DFT results

PCl3 adsorbed on amorphous SiO2 with 4.1 OH per nm² (1.45 nm² cell) was studied in transition-state theory on r2SCAN+rVV10 (remark: not checked against measurements; one patch of a glass that a learned potential made; the slab has a lower form), where its activation energy of non-dissociative desorption at 250 °C (Arrhenius) equals 0.52 eV, its log₁₀ of the Arrhenius prefactor for desorption of the intact molecule, in s⁻¹, at 250 °C equals 15.9, its log10 of the molecular desorption rate constant in s⁻¹ at 150 °C equals 9.7, its log10 of the molecular desorption rate constant in s⁻¹ at 250 °C equals 10.9, its log10 of the molecular desorption rate constant in s⁻¹ at 350 °C equals 11.7 and its log10 of the molecular desorption rate constant in s⁻¹ at 450 °C equals 12.3.
MoCl5 adsorbed on a full inhibitor layer of benzotriazole (bound by benzotriazole + NH2* → C6H4N3* + NH3; 3.4 per nm²), less one molecule per cell, on amorphous Si3N4, surface groups: 4.3 NH2/nm² + 4.3 NH/nm² (1.16 nm² cell) was studied in transition-state theory on rev-vdW-DF2//r2SCAN+rVV10 (remark: not checked against measurements; one patch of a glass that a learned potential made; the slab has a lower form; with estimated vibrations), where its activation energy of non-dissociative desorption at 400 °C (Arrhenius) equals 1.02 eV, its log10 of the molecular desorption rate constant in s⁻¹ at 250 °C equals 9.2, its log10 of the molecular desorption rate constant in s⁻¹ at 400 °C equals 11.4 and its log10 of the molecular desorption rate constant in s⁻¹ at 550 °C equals 12.8.